DFT results

Y-substituted polar orthorhombic HfO<sub>2</sub> with Y on 12.5% of cation sites and 3.12% of the O sites vacant to compensate it, (001) film at -2% biaxial strain, one quasi-random Hf28Y4O62 cell, uniform polarization reversal through the tetragonal structure
functional: DFT (PBEsol)
remark: not checked against measurements
barrier height for polarization switching: 37.7 meV per formula unit
reaction energy of polarization switching, E<sub>final</sub> − E<sub>initial</sub>, without dopant rearrangement: 34.5 meV per formula unit
half the switched polarization along c: 41.2 μC/cm²

wurtzite ZnO with Li on 8.33% of the cation sites and compensating vacancies on 4.17% of the O sites, stress-free, one quasi-random Zn44Li4O46 cell, lowest unconstrained path found for polarization reversal in 48 formula units
functional: DFT-LDA
remark: not checked against measurements
barrier height for polarization switching: 52.0 meV per formula unit

polar orthorhombic (Pca21) Hf0.5Zr0.5O2 with Ca on 3.12% of the cation sites and W on 3.12% of the cation sites, stress-free, one quasi-random Hf15Zr15CaWO64 cell, uniform polarization reversal with oxygen crossing the cation planes, through Pbcm
functional: DFT (PBEsol)
remark: not checked against measurements
barrier height for polarization switching: 148.3 meV per formula unit
reaction energy of polarization switching, E<sub>final</sub> − E<sub>initial</sub>, without dopant rearrangement: 1.4 meV per formula unit
half the switched polarization along c: 67.7 μC/cm²

Pca2₁ Hf<sub>0.5</sub>Zr<sub>0.5</sub>O<sub>2</sub> with Sc on 3.12% and P on 3.12% of the cation sites, stress-free, one quasi-random Hf15Zr15ScPO64 cell, uniform polarization reversal through the tetragonal structure
functional: r²SCAN+rVV10
remark: not checked against measurements; the tetragonal structure is distorted
barrier height for polarization switching: 52.4 meV per formula unit
reaction energy of polarization switching, E<sub>final</sub> − E<sub>initial</sub>, without dopant rearrangement: 0.3 meV per formula unit
half the switched polarization along c: 47.9 μC/cm²

lithium- and hafnium-codoped wurtzite AlN, with 12.5% and 25% of cation sites occupied, respectively, stress-free, one quasi-random Al30Hf12Li6N48 cell, lowest unconstrained path found for polarization reversal in 48 formula units
functional: DFT-LDA
remark: not checked against measurements
barrier height for polarization switching: 16.4 meV per formula unit

polar orthorhombic (Pca21) HfO2 with Ca on 3.12% of the cation sites, compensating vacancies on 1.56% of the O sites and uncompensated vacancies on 3.12% of the O sites, stress-free, one quasi-random Hf31CaO61 cell, uniform polarization reversal with oxygen crossing the cation planes, through Pbcm
functional: r2SCAN meta-GGA
remark: not checked against measurements
barrier height for polarization switching: 176.6 meV per formula unit
reaction energy of polarization switching, E<sub>final</sub> − E<sub>initial</sub>, without dopant rearrangement: 14.5 meV per formula unit
half the switched polarization along c: 67.7 μC/cm²

calcium- and silicon-codoped wurtzite AlN, with 16.7% and 16.7% of cation sites occupied, respectively, (0001) film at +1% biaxial strain, one quasi-random Al32Ca8Si8N48 cell, lowest unconstrained path found for polarization reversal in 48 formula units
functional: DFT (PBEsol)
remark: not checked against measurements
barrier height for polarization switching: 63.2 meV per formula unit

polar orthorhombic (Pca21) Hf0.5Zr0.5O2 with Ba on 3.12% of the cation sites and compensating vacancies on 1.56% of the O sites, (001) film at -1% biaxial strain, one quasi-random Zr16Hf15BaO63 cell, uniform polarization reversal with oxygen crossing the cation planes, through Pbcm
functional: r2SCAN meta-GGA
remark: not checked against measurements
barrier height for polarization switching: 149.2 meV per formula unit
reaction energy of polarization switching, E<sub>final</sub> − E<sub>initial</sub>, without dopant rearrangement: 0.7 meV per formula unit
half the switched polarization along c: 64.2 μC/cm²